Simulation summary

Compound & Space group & Case & Theory & Result \\
\hline
CdSc2SnO6 & #146 & -1% strain applied along the [0001] axis & DFT-PBEsol & optical absorption threshold at 10 per micron 3.860 eV; optical reflectance for 589 nm light 15.59 %; index of refraction n for 589 nm light 2.305; extinction coefficient κ (λ = 589 nm) 0.000; index of refraction n for 193 nm light 2.020; extinction coefficient κ (λ = 193 nm) 1.389 \\
NiTeO & #129 & - & DFT-r2SCAN & cell volume per atom 17.8 Å3/atom \\
Hf3Mn2Ag & #123 & - & DFT-PBEsol & density of states N(E) averaged over approximately EF ± 0.2 eV 0.808 states/eV per atom \\
Nb5Sb & Cmmm & - & DFT-r2SCAN & cell volume per atom 18.5 Å3/atom \\
Rb2FeF5 & P4/mmm & - & DFT-r2SCAN & formation energy -2.89 eV per atom \\
TiHg & #129 & - & MS2 & magnetic moment 0.24 μ_B/atom \\
MgCoIrSn & #216 & biaxially strained by -1.5% in the (110) plane & HLE17 & density of states N(E) averaged over approximately EF ± 0.2 eV 0.418 states/eV per atom; average electron speed at the Fermi level 6.234 10⁵ m/s; spin polarization near EF -1.87 %; largest local spin magnetic moment μ_spin 1.243 μB \\
Ni3In2Te2 & #12 & at the lattice parameters of Ni3Bi2Te2 & WC & density of states N(E) averaged over approximately EF ± 0.2 eV 0.586 states/eV per atom \\